Calculated properties

ZnMnTe2 (P-4m2)
functional: r2SCAN+rVV10
net magnetization: 0.00 μ_B/atom

La-Au-Sn compound La3Au8Sn3 (C2/m)
functional: r²SCAN
maximum ρλ over the transport axes: 31.0 ×10⁻¹⁶ Ω m²

C30H30Fe2N6O11 (C2)
functional: r2SCAN+rVV10
occupation n_2p per N atom: 3.3
occupied N 2p band center relative to the valence band maximum: -5.05 eV
occupation n_1s per H atom: 0.7
occupied H 1s band center relative to the valence band maximum: -6.13 eV
occupation n_3d per Fe atom: 5.8
occupied Fe 3d band center relative to the valence band maximum: -3.70 eV

Hf-Rh-In compound Hf2RhIn (P4/mmm)
functional: r²SCAN
Drude plasma frequency: 3.65 eV
rms band velocity at the Fermi level: 3.92 ×10⁵ m/s
ρ0λ product: 15.4 ×10⁻¹⁶ Ω m²
smallest intraband plasma frequency: 3.58 eV
largest principal plasma frequency: 3.81 eV
ρ0λ along the best axis: 15.2 ×10⁻¹⁶ Ω m²

lanthanum palladium germanide (La4Pd12Ge) (Im-3m)
functional: r²SCAN
B0: 123 GPa

Sc4PS3 (Pm-3m)
functional: r²SCAN
Im ε_inter at ħω = 3 eV: 3.7
Im ε_inter at ħω = 5 eV: 7.2

weberite GaMnNa2F7
functional: r2SCAN+U
minimum gallium–fluorine bond distance d_min: 1.86 Å
minimum manganese–fluorine bond distance d_min: 2.08 Å
minimum sodium–fluorine bond distance d_min: 2.14 Å

thallium promethium terbium sulfide (Tl3PmTb2S6) (C2/m)
functional: r2SCAN+rVV10
minimum terbium–sulfur bond distance d_min: 2.76 Å
minimum promethium–sulfur bond distance d_min: 2.81 Å
minimum thallium–sulfur bond distance d_min: 3.19 Å